With RPA@PBEsol//r2SCAN+rVV10, we obtain for H2O on partially silylated alpha-cristobalite SiO2(101) with 2.4 OSiMe3 and 2.4 OH per nm² (coverage 0.61 per nm², intact) (remark: not checked against measurements; one of several forms of this termination) an adsorption energy E_ads (negative = exothermic) of -0.60 eV.